Computed values

With DFT (PBE), we obtain for AgPbAs in P4_2/mmc, No. 131 a DOS near E_F (about ±0.2 eV) of 0.259 states/eV per atom.
Calculations on PbTaTe3 in P6_3/mmc, No. 194 (at 1 GPa) with WC yield a DOS near E_F (about ±0.2 eV) of 0.552 states/eV per atom.
Calculations on Ag3Cd in Pnnm, No. 58 (+1% biaxial strain in the (100) plane, other dimensions held) with DFT (PBEsol) yield a DOS near E_F (about ±0.2 eV) of 0.276 states/eV per atom, an elastic strain energy of 2.265 meV per atom and a mean biaxial stress (tension positive) of 2.250 GPa.
Calculations on TaAlN in P4/nmm, No. 129 with DFT (r2SCAN) yield a DOS near E_F (about ±0.2 eV) of 0.358 states/eV per atom.
Calculations on SrFeCO2 in P4/mmm, No. 123 (+1.5% uniaxial strain along [001]) with r2SCAN+rVV10 yield a DOS near E_F (about ±0.2 eV) of 0.228 states/eV per atom, a spin polarization around the Fermi energy of 14.48 % and a maximum local spin moment of 2.961 μB.
With DFT (PBEsol), we obtain for TaVS5 in Pm, No. 6 a DOS near E_F (about ±0.2 eV) of 0.490 states/eV per atom.
With DFT (PBEsol), we obtain for TiTaNb2N4 in P3m1, No. 156 (-3% biaxial strain in the (0001) plane) a DOS near E_F (about ±0.2 eV) of 0.223 states/eV per atom, an elastic strain energy of 44.83 meV per atom and a mean biaxial stress (tension positive) of -24.80 GPa.
Calculations on TiAl (titanium aluminide) in P4/nmm, No. 129 with DFT (PBE) yield a DOS near E_F (about ±0.2 eV) of 0.926 states/eV per atom.
With DFT (LDA), we obtain for SnC (tin carbide) in R-3m, No. 166 a DOS near E_F (about ±0.2 eV) of 0.104 states/eV per atom, a shear modulus (VRH average) of 54.26 GPa, a Hill-averaged Young's modulus of 140.0 GPa, a C11 of 229.8 GPa, a C12 of 61.25 GPa and a C13 of 36.14 GPa.
Calculations on MoAs2 in I4/mmm with DFT (LDA) yield a DOS near E_F (about ±0.2 eV) of 0.688 states/eV per atom and an avg. Fermi velocity v_F of 5.421 10⁵ m/s.
With DFT (PBEsol), we obtain for MoSiC2 in P3m1, No. 156 (+0.75% biaxial strain in the (0001) plane) a DOS near E_F (about ±0.2 eV) of 0.439 states/eV per atom.
Calculations on W2N (ditungsten nitride) in P4_2/mnm, No. 136 (on the lattice of Ti2N) with DFT (PBEsol) yield a DOS near E_F (about ±0.2 eV) of 0.566 states/eV per atom.
With DFT (PBE), we obtain for TiSnS4 in P-4m2, No. 115 (remark: doubtful) a DOS near E_F (about ±0.2 eV) of 0.070 states/eV per atom.
Calculations on SnCdSeTe in Pmn2_1, No. 31 (on the lattice of SnGeSeTe) with DFT (LDA) yield a DOS near E_F (about ±0.2 eV) of 0.277 states/eV per atom.
Calculations on InCd3 in Pm-3m with DFT (PBE) yield a DOS near E_F (about ±0.2 eV) of 0.381 states/eV per atom, an avg. Fermi velocity v_F of 13.60 10⁵ m/s, a shear modulus (VRH average) of 4.64 GPa, a Hill-averaged Young's modulus of 13.41 GPa, a C11 of 57.22 GPa and a C12 of 30.84 GPa.
With PBE+U, we obtain for BaSrCoNiO5 in Pmmm (at 2 GPa) (remark: doubtful: the run may have ended in a false, metastable or unconverged electronic or spin state) a DOS near E_F (about ±0.2 eV) of 0.460 states/eV per atom, a spin polarization around the Fermi energy of -86.44 % and a maximum local spin moment of 3.142 μB.
Calculations on B2 cobalt aluminide with WC yield a DOS near E_F (about ±0.2 eV) of 0.391 states/eV per atom and an avg. Fermi velocity v_F of 3.367 10⁵ m/s.
Calculations on Hf5CN4 in R-3m, No. 166 (+3% biaxial strain in the (0001) plane, other dimensions held) with DFT (PBEsol) yield a DOS near E_F (about ±0.2 eV) of 0.307 states/eV per atom and a mean biaxial stress (tension positive) of 17.46 GPa.
Calculations on HfSnS4 in Cmmm, No. 65 (-2.4% biaxial strain in the (001) plane) with DFT (PBE) yield a DOS near E_F (about ±0.2 eV) of 0.131 states/eV per atom, an elastic strain energy of 9.964 meV per atom and a mean biaxial stress (tension positive) of -2.827 GPa.
Calculations on Ti2PdZn in P4/mmm, No. 123 (+2% biaxial strain in the (001) plane) with DFT (PBEsol) yield a DOS near E_F (about ±0.2 eV) of 1.089 states/eV per atom, an avg. Fermi velocity v_F of 2.792 10⁵ m/s and a mean biaxial stress (tension positive) of 1.542 GPa.
With revPBE, we obtain for HfTiB2 in Pmc2_1, No. 26 (+2% uniaxial strain along [100]) a DOS near E_F (about ±0.2 eV) of 0.505 states/eV per atom, an elastic strain energy of 6.152 meV per atom and a uniaxial stress (tension positive) of 8.447 GPa.
Calculations on LiPd4Au2Cd in Pmmm, No. 47 with DFT (PBE) yield a DOS near E_F (about ±0.2 eV) of 0.401 states/eV per atom.
Calculations on ScZrVMn in Pmmm with DFT (PBE) (remark: not the ground state) yield a DOS near E_F (about ±0.2 eV) of 1.270 states/eV per atom, an avg. Fermi velocity v_F of 2.268 10⁵ m/s, a spin polarization around the Fermi energy of -52.79 % and a maximum local spin moment of 2.709 μB.
With DFT (PBE), we obtain for CoMo in Pm-3m (remark: not the ground state) a DOS near E_F (about ±0.2 eV) of 1.457 states/eV per atom, a spin polarization around the Fermi energy of -17.23 % and a maximum local spin moment of 1.527 μB.
With DFT (PBE), we obtain for Fe3GeS4O in P-6m2 (+1.2% biaxial strain in the (0001) plane) a DOS near E_F (about ±0.2 eV) of 0.990 states/eV per atom, a spin polarization around the Fermi energy of -52.24 %, a maximum local spin moment of 3.353 μB, an elastic strain energy of 1.523 meV per atom and a mean biaxial stress (tension positive) of 1.348 GPa.
With rSCAN, we obtain for rock-salt zirconium mononitride (+2.4% biaxial strain in the (001) plane) a DOS near E_F (about ±0.2 eV) of 0.334 states/eV per atom, an avg. Fermi velocity v_F of 10.05 10⁵ m/s, an elastic strain energy of 24.03 meV per atom and a mean biaxial stress (tension positive) of 12.85 GPa.
Calculations on RuFe5Pt2 in Cmmm (+0.75% shear strain between [100] and [010]) with revPBE yield a DOS near E_F (about ±0.2 eV) of 1.303 states/eV per atom, a spin polarization around the Fermi energy of -13.98 % and a maximum local spin moment of 2.829 μB.
With DFT (PBEsol), we obtain for Cu2MnGaSe4 in I-4 (+0.5% uniaxial strain along [001]) a DOS near E_F (about ±0.2 eV) of 0.313 states/eV per atom, a spin polarization around the Fermi energy of 99.90 %, a maximum local spin moment of 3.817 μB, an elastic strain energy of 0.043 meV per atom and a uniaxial stress (tension positive) of 0.188 GPa.
Calculations on A15 vanadium-gallium with DFT (PBE) yield a DOS near E_F (about ±0.2 eV) of 1.882 states/eV per atom.
With DFT (r2SCAN), we obtain for Cu3Sn in Pm-3m, No. 221 (on the lattice of Pt3Sn) a DOS near E_F (about ±0.2 eV) of 0.301 states/eV per atom and an avg. Fermi velocity v_F of 10.91 10⁵ m/s.
Calculations on NbPtTe4 in P2/m, No. 10 with r2SCAN+D3(BJ) yield a DOS near E_F (about ±0.2 eV) of 0.603 states/eV per atom.
With DFT (PBEsol), we obtain for Ni2AgSn in Fm-3m, No. 225 a DOS near E_F (about ±0.2 eV) of 0.550 states/eV per atom, an avg. Fermi velocity v_F of 6.314 10⁵ m/s, a shear modulus (VRH average) of 34.91 GPa, a Hill-averaged Young's modulus of 97.56 GPa, a C11 of 168.6 GPa and a C12 of 153.1 GPa.